Q: What does r²SCAN give for Sc at the Σ3 (111)[1-10] symmetric tilt grain boundary in bcc Mo (most stable site, one solute atom per 0.69 nm²)?
A: The shortest Sc-Mo distance from the solute is 2.84 Å, the Bader charge of the Sc solute is 1.46 e and the Voronoi volume of the Sc solute is 19.1 Å³.